Calculated properties

| formula | case | theory | remark | log10 of the rate constant of crossing the barrier in s⁻¹ (from the adsorbed state, 300 °C) | log10 of the rate constant of crossing the barrier in s⁻¹ (from the adsorbed state, 400 °C) |
|---|---|---|---|---|---|
| α-cristobalite SiO2(101) surface with 4.9 single silanol groups/nm² | reaction O-SiH3* + AcOH → O-SiH2(OAc)* + H2 (co-reactant's ligand exchange; following O-H* + SiH3(NiPr2) → O-SiH3* + HNiPr2; the grafted Si is bonded to one O of the surface), calculated in a cell of 1.63 square nanometers | transition-state theory on HSE06-D3(BJ)//r2SCAN+rVV10 | r2SCAN+rVV10 missed its lab check on barriers | 1.6 | 3.0 |